Calculated properties

At the r²SCAN level, interstitial F at the coincidence interface of tetragonal MoSi2(110) with Ti(0001) (1 solute per 0.71 nm², 4:9 surface unit cell match, twist angle 0.1°, Ti strain 2.8% and 2.5%) (remark: not checked against measurements; an idealized interface, with no sites tried inside the Ti; the conductor would break within itself first) shows a free-surface segregation energy from an interstitial site in bulk MoSi2 (negative if bound) (solute on the Ti fracture surface) of -8.21 eV. According to r²SCAN, interstitial H at the coincidence interface of tetragonal MoSi2(110) with β-Si3N4(0001) (one solute atom per 0.53 nm², matched at 3:1 surface cells, rotated by 29.9°, Si3N4 strained by 3.1% and 2.8%) (remark: not checked against measurements; an idealized interface, with no sites tried inside the Si3N4; may not be fully relaxed; the fracture surfaces are metastable; includes a transfer of charge that parted faces wouldn't have) has a free-surface segregation energy (interstitial, bulk MoSi2 reference, solute on the Si3N4 fracture face, negative = binding) of -2.36 eV. According to r²SCAN, F in an interstice of the coincidence-type interphase boundary between (110)-oriented tetragonal MoSi2 and (0001)-oriented, Ta-terminated WC-type TaN (0.71 nm² of interface per solute atom, surface cell ratio 4:9, relative rotation 0.1°, residual TaN strain 2.8% / 2.5%) (remark: not checked against measurements; an idealized interface, with no sites tried inside the TaN; the host has moments that may be an artifact; the conductor would break within itself first) has a free-surface segregation energy (interstitial, bulk MoSi2 reference, solute on the TaN fracture face, negative = binding) of -7.75 eV.